r2SCAN+rVV10 run on film of cubic Fe(111) on InSe(0001) [P6₃/mmc] (remark: this method failed a lab check: work of separation) finished: ideal work of separation (W_sep) = 1.15 J/m2
r2SCAN+rVV10 run on Im-3m Ta(110) on Fd-3m Mg2GeO4(110) finished: minimum atom–atom distance between film and substrate = 2.16 Å, interface dipole potential = 0.201 eV
r²SCAN run on InAs(001) with an In overlayer finished: γ_int = 0.435 J/m2
r2SCAN+rVV10 run on film of cubic NbO(100) on fcc Cu(110), coincidence cell 2 finished: ideal work of separation (W_sep) = 3.15 J/m2, minimum atom–atom distance between film and substrate = 2.15 Å, Φ(film) − Φ(substrate) = -1.20 eV
r2SCAN+rVV10 run on R-3m Ca2Pt3O8(0001) on F-43m SiC(111)B finished: ideal work of separation (W_sep) = 1.99 J/m2, minimum atom–atom distance between film and substrate = 1.95 Å, interface dipole potential = -4.15 eV
r²SCAN run on Fe₃Ni₁₂Zn (P4/mmm, tetragonal) finished: bulk modulus B = 206 GPa
r2SCAN+rVV10 with HSE06 band edges run on tetragonal Sm₂O₂Te(103) on cubic BaSnO₃(110) (remark: 4f levels left out) finished: VBO (film − the substrate) = 2.31 eV, CBO (film − the substrate) = 1.75 eV
r2SCAN+rVV10 run on film of cubic GaAs(110) on rhombohedral RbLaS₂(10-11) finished: ideal work of separation (W_sep) = 0.384 J/m2, minimum atom–atom distance between film and substrate = 2.35 Å, interface dipole potential = 1.57 eV
r2SCAN+rVV10 run on Fm-3m Ag(111) on R-3c InF3(0001) finished: minimum atom–atom distance between film and substrate = 2.28 Å, interface dipole potential = -1.66 eV
r2SCAN+rVV10 with HSE06 band edges run on orthorhombic SrCO₃(100) on cubic Si(111) finished: VBO (film − the substrate) = -3.91 eV, CBO (film − the substrate) = 1.38 eV
r2SCAN+rVV10 with HSE06 band edges run on Fm-3m PbSe(111) on P63/mmc BN(0001) finished: VBO (film − the substrate) = 2.78 eV, CBO (film − the substrate) = -2.42 eV
r2SCAN+rVV10 run on Mo(110)/BaF₂(111) (fluorite type) (remark: this method failed a lab check: a work of adhesion's change between two substrates) finished: separation work = 0.690 J/m2, adhesion energy Wad (capped at twice the metal's surface energy) = 0.686 J/m2, Young's contact angle = 143 degrees
r2SCAN+rVV10 with HSE06 band edges run on RuAl(110)/monolayer HfS₂ (remark: the sheet didn't stay whole; this method failed a lab check: a barrier's change between two contacts, against spectra) finished: Ec − EF at the interface = 0.505 eV, EF − Ev at the interface = 1.55 eV
r2SCAN+rVV10 run on film of monoclinic BiS₂(110) on orthorhombic GeS(100) finished: ideal work of separation (W_sep) = 0.405 J/m2, minimum atom–atom distance between film and substrate = 2.53 Å, interface dipole potential = -0.137 eV
a dielectric-dependent hybrid + SOC run on BaTiO₃–PbTiO₃ heterointerface (substrate: SrTiO₃(001)) finished: VBO (first layer − the second layer) = -0.886 eV, computed band gap of the first layer = 3.20 eV, computed band gap of the second layer = 2.41 eV
HSE06 + SOC run on AlSb₀.₅₆₂₅As₀.₄₃₇₅–InP₀.₁₈₇₅As₀.₈₁₂₅ heterointerface (substrate: In₀.₅Al₀.₅As(001)) finished: CBO (second layer − the first layer) = -0.974 eV, VBO (first layer − the second layer) = 0.0220 eV, computed band gap of the first layer = 1.46 eV, computed band gap of the second layer = 0.511 eV
r2SCAN+rVV10 run on film of tetragonal Cu₂ZnSiTe₄(001) on rhombohedral CuGaO₂(01-12) finished: ideal work of separation (W_sep) = 0.638 J/m2, minimum atom–atom distance between film and substrate = 2.07 Å, interface dipole potential = 0.197 eV
r2SCAN+rVV10 run on film of MgCu2-type HfMo₂(111) on cubic SiC₂N₄(111) finished: minimum atom–atom distance between film and substrate = 2.06 Å
r2SCAN+rVV10 with HSE06 band edges run on F-43m ZrCoBi(110) on I-42d AgGaSe2(101) finished: VBO (film − the substrate) = 0.502 eV, CBO (film − the substrate) = 0.408 eV
r2SCAN+rVV10 run on P-3m1 MgBr2(0001) on Fd-3m Si(110), fit 3 finished: ideal work of separation (W_sep) = 0.156 J/m2, minimum atom–atom distance between film and substrate = 3.56 Å, interface dipole potential = -0.345 eV
r2SCAN+rVV10 run on film of tetragonal SnO₂(110) on tetragonal InGaSb₂(100) [zincblende (110)] finished: ideal work of separation (W_sep) = 0.935 J/m2, minimum atom–atom distance between film and substrate = 1.93 Å, interface dipole potential = 1.44 eV
r2SCAN+rVV10 with HSE06 band edges run on monolayer phosphorene on Fe(110) (remark: the sheet didn't stay whole; this method failed a lab check: a barrier's change between two contacts, against spectra) finished: Ec − EF at the interface = 0.626 eV, EF − Ev at the interface = 0.892 eV
r2SCAN+rVV10 run on film of B1 KF(100) on tetragonal CaMoO₄(001) finished: ideal work of separation (W_sep) = 0.596 J/m2, minimum atom–atom distance between film and substrate = 2.33 Å, interface dipole potential = -2.11 eV
r2SCAN+rVV10 run on CuAu(101)/Al₂O₃(100) (β-gallia structure) (remark: this method failed a lab check: a work of adhesion's change between two substrates) finished: separation work = 0.600 J/m2, adhesion energy Wad (capped at twice the metal's surface energy) = 0.596 J/m2, Young's contact angle = 125 degrees
r2SCAN+rVV10 run on film of orthorhombic GeSe(100) on tetragonal MnF₂(110) finished: ideal work of separation (W_sep) = 0.379 J/m2, minimum atom–atom distance between film and substrate = 2.60 Å, interface dipole potential = -0.379 eV
r2SCAN+rVV10 run on film of trigonal Mg₃Sb₂(0001) on rhombohedral Al₂O₃(01-12), coincidence cell 3 finished: ideal work of separation (W_sep) = 1.13 J/m2, minimum atom–atom distance between film and substrate = 2.03 Å, interface dipole potential = 0.241 eV
r2SCAN+rVV10 with HSE06 band edges run on R-3m RbTmS2(10-11) on P63/mmc MoTe2(0001), fit 2 (remark: 4f levels left out) finished: VBO (film − the substrate) = -0.440 eV, CBO (film − the substrate) = 1.53 eV
r2SCAN+rVV10 run on film of SiC(110) [F-43m] on orthorhombic GdScO₃(100) finished: ideal work of separation (W_sep) = 3.01 J/m2, minimum atom–atom distance between film and substrate = 1.68 Å, interface dipole potential = 2.58 eV
r2SCAN+rVV10 run on I-42d ZnCN2(110) on Pm-3m PbTiO3(110) finished: minimum atom–atom distance between film and substrate = 1.96 Å, interface dipole potential = 1.42 eV
r2SCAN+rVV10 run on film of β-ZrMo₂O₈(001) on cubic AlP(110) finished: ideal work of separation (W_sep) = 1.07 J/m2, minimum atom–atom distance between film and substrate = 1.70 Å, interface dipole potential = 0.205 eV
r2SCAN+rVV10 run on film of 3C-Ag(111) on cubic CeO₂(111) finished: minimum atom–atom distance between film and substrate = 2.33 Å, interface dipole potential = 0.0326 eV
r2SCAN+rVV10 run on film of hexagonal SrIn₂P₂(0001) on trigonal Ge₂Sb₂Te₅(0001), coincidence cell 2 finished: ideal work of separation (W_sep) = 0.699 J/m2, minimum atom–atom distance between film and substrate = 2.93 Å